Simulation summary

Within DFT (r2SCAN), Fe6 In1 N2 Pd1 (space group No. 225) is found to have a volume of 11.7 Å^3/atom. Ge2 Li1 O6 Sc1 (space group No. 146) was studied in DFT (r2SCAN), where its volume equals 10.0 Å^3/atom. Cs2SbCl6 (space group Fm-3m) was studied in r2SCAN+rVV10, where its volume equals 30.3 Å^3/atom. Within DFT (r2SCAN), CsK2RhF6 (space group F-43m) is found to have a volume of 17.9 Å^3/atom. Li3 Sb1 Se4 (space group No. 215) was studied in hybrid DFT (HSE06), where its volume equals 25.2 Å^3/atom. Within DFT (PBE), Ca3Be4(N3)2N4 (space group P4) is found to have a volume of 12.3 Å^3/atom. Au1 Cs2 Cu1 I6 (space group No. 139) was studied in r2SCAN+rVV10, where its volume equals 39.3 Å^3/atom. Within DFT (r2SCAN), Ba1 Cu1 Mn3 P3 (space group No. 65) is found to have a volume of 18.8 Å^3/atom. Within DFT (r2SCAN), C3 N2 Si4 Zn1 (space group No. 36) is found to have a volume of 10.3 Å^3/atom. Within r2SCAN+D4, C1 Cl4 S3 (space group No. 2) is found to have a volume of 28.6 Å^3/atom. Au3 Hg1 Ho1 Pd3 (space group No. 166) was studied in vdW-DF3-opt2, where its volume equals 17.5 Å^3/atom. CsRu2P2 (space group I4/mmm) was studied in DFT (PBE), where its volume equals 23.3 Å^3/atom. Mn3 Na2 O4 (space group No. 12) was studied in r2SCAN+rVV10, where its volume equals 13.0 Å^3/atom. Within DFT (r2SCAN), Mo1 Ru1 Ti2 (space group No. 225) is found to have a volume of 15.0 Å^3/atom. F4 K1 Pm1 (space group No. 123) was studied in DFT (r2SCAN), where its volume equals 16.1 Å^3/atom. Within DFT (r2SCAN), Li4 S5 Sb2 (space group No. 12) is found to have a volume of 21.1 Å^3/atom.